Calculated properties

Formula & Space group & Method & Remark & Result \\
\hline
tetragonal KMgSb & P4/nmm, No. 129 & HSE06 hybrid DFT & - & clamped-ion dielectric permittivity ε(∞) 6.67; real part of the refractive index 2.58; refractive index anisotropy (Δn) 0.358; normal-incidence reflectance below the band gap 0.195; electronic polarisability 14.7 Å³ per formula unit \\
trigonal CoInO$_6$Te & P312, No. 149 & r2SCAN+U & signs depend on the cell's orientation & piezoelectric constant d14 -2.6 pC/N; piezoelectric constant d22 0.8 pC/N \\